At the r²SCAN+rVV10 level, a C atom (in C16H40N4Ta, which has no bond to the surface; bonded to 2 H, N and C; one of 6 alike) of reacted Ta(NtBu)(NEt2)3 (turned into C16H40N4Ta (with H from the slab, with no bond to the surface)) on Ru(0001) with one fcc-bound H atom per top-layer Ru atom (adsorbate coverage of 0.63 per nm²) (remark: other products may be lower) shows a shortest C–H bond length of 1.09 Å, a distance from C to its farthest bonded H neighbor of 1.10 Å, a length of the C–N bond of 1.46 Å, a length of the C–C bond of 1.52 Å and a height z (z = 0 at the top heavy atom of the adsorbate-free surface) of 6.3 Å.
According to r²SCAN+rVV10, a C atom (in C3H5O2; bonded to 2 H and 2 C) of reacted EtCOOH (split into C3H5O2 (on Zr) and H (on O)) on bare monoclinic ZrO2(-111) (coverage 0.75 per nm²) (remark: other products may be lower) has a shortest C–H bond length of 1.09 Å, a distance from C to its farthest bonded H neighbor of 1.10 Å, a smallest bonded C–C distance of 1.50 Å, a longest C–C bond of 1.52 Å and a height z (z = 0 at the top heavy atom of the adsorbate-free surface) of 2.6 Å.
At the r²SCAN+rVV10 level, a C atom (bonded to 3 H and Si; C-Si 1.84 Å; one of 2 alike) of intact adsorbed SiMe3(NMe2) on bare β-Si3N4(10-10) (coverage 0.76 per nm²) (remark: a bond of the surface opens) shows a shortest C–H bond length of 1.09 Å, a distance from C to its farthest bonded H neighbor of 1.10 Å and a height z (z = 0 at the top heavy atom of the adsorbate-free surface) of 3.0 Å.
At the r²SCAN+rVV10 level, a C atom (in C6H18N3Zr; bonded to 3 H and N; one of 6 alike) of the adsorbed product of the step O-H* + Zr(NMe2)4 → O-Zr(NMe2)3* + HNMe2 on Ge(100)-(2×1) with every dimer capped by one OH and one H, the OH groups aligned on one side of the row (adsorbate coverage of 0.78 per nm²) (remark: the product may have lower forms) shows a shortest C–H bond length of 1.09 Å, a distance from C to its farthest bonded H neighbor of 1.10 Å, a length of the C–N bond of 1.45 Å and a height z (z = 0 at the top heavy atom of the adsorbate-free surface) of 3.1 Å.
At the r²SCAN+rVV10 level, a C atom (in CH2O; bonded to 2 H and O, and to Si of the surface) of reacted HCHO (inserted into a surface Si-Si bond) on Cl–Si(100)(2×1) with one Si–Cl bond per dimer atom (adsorbate coverage of 0.85 per nm²) (remark: other products may be lower) shows a shortest C–H bond length of 1.09 Å, a distance from C to its farthest bonded H neighbor of 1.10 Å, a length of the C–O bond of 1.43 Å, a C–Si(surf) bond length of 1.88 Å and a height z (z = 0 at the top heavy atom of the adsorbate-free surface) of -0.5 Å.
At the r²SCAN+rVV10 level, a C atom (bonded to 3 H and Al; one of 2 alike) of intact adsorbed AlMe2(OiPr) on clean anatase TiO2(101) (adsorbate coverage of 0.86 per nm²) shows a shortest C–H bond length of 1.09 Å, a distance from C to its farthest bonded H neighbor of 1.10 Å, a length of the C–Al bond of 1.96 Å and a height z (z = 0 at the top heavy atom of the adsorbate-free surface) of 2.8 Å.
According to r²SCAN+rVV10, a C atom (bonded to 3 H and In; one of 3 alike) of intact adsorbed InMe3 on α-quartz SiO2(10-10) with 7.6 vicinal silanols per nm² (coverage 0.76 per nm²) has a shortest C–H bond length of 1.09 Å, a distance from C to its farthest bonded H neighbor of 1.10 Å, a length of the C–In bond of 2.19 Å and a height z (z = 0 at the top heavy atom of the adsorbate-free surface) of 2.0 Å.
At the r²SCAN+rVV10 level, a C atom (bonded to 2 H, N and C; one of 4 alike) of intact adsorbed SiH2(NEt2)2 on bare Mo(110) (coverage 0.65 per nm²) (remark: at best metastable, as a reacted form is lower) shows a shortest C–H bond length of 1.09 Å, a distance from C to its farthest bonded H neighbor of 1.10 Å, a length of the C–N bond of 1.48 Å, a length of the C–C bond of 1.52 Å and a height z (z = 0 at the top heavy atom of the adsorbate-free surface) of 3.3 Å.
At the r²SCAN+rVV10 level, a C atom (in C2H5Zn; bonded to 3 H and C) of reacted ZnEt2 (split into C2H5Zn (on Ta) and C2H5 (on Ta)) on bare Ta(110) (coverage 0.81 per nm²) (remark: other products may be lower) shows a shortest C–H bond length of 1.09 Å, a distance from C to its farthest bonded H neighbor of 1.10 Å, a length of the C–C bond of 1.53 Å and a height z (z = 0 at the top heavy atom of the adsorbate-free surface) of 4.6 Å.
At the r²SCAN+rVV10 level, a C atom (in C2H5; bonded to 3 H and C) of reacted AlEt3 (split into C4H10Al (on Ga and O) and C2H5 (on Ga)) on bare β-Ga2O3(010) (coverage 0.73 per nm²) (remark: the surface is metastable, as it has a lower form; other products may be lower) shows a shortest C–H bond length of 1.09 Å, a distance from C to its farthest bonded H neighbor of 1.11 Å, a length of the C–C bond of 1.53 Å and a height z (z = 0 at the top heavy atom of the adsorbate-free surface) of 2.1 Å.